DFT-PBE predicts that hexagonal ordered Mg1.5Zn0.5In (010) (P-62m) (film thickness 19.9 Å) has an average nearest-neighbor distance of 3.002 Å, a z_max − z_min of the slab's atomic positions of 18.22 Å and a minimum distance between any two atoms of 2.914 Å.
DFT (r2SCAN) predicts that tetragonal RhPb2 (101) (I4/mcm) (film thickness 6.6 Å) has an average nearest-neighbor distance of 2.756 Å, a z_max − z_min of the slab's atomic positions of 5.031 Å and a minimum distance between any two atoms of 2.685 Å.
DFT (r2SCAN) predicts that hexagonal RuPt (11-20) (P-6m2) (film thickness 5.5 Å) has an average nearest-neighbor distance of 2.560 Å, a z_max − z_min of the slab's atomic positions of 4.023 Å and a minimum distance between any two atoms of 2.505 Å.
DFT-PBEsol predicts that δ′-Ti2N (110) (film thickness 7.3 Å) has an average nearest-neighbor distance of 1.986 Å, a z_max − z_min of the slab's atomic positions of 5.714 Å and a minimum distance between any two atoms of 1.913 Å.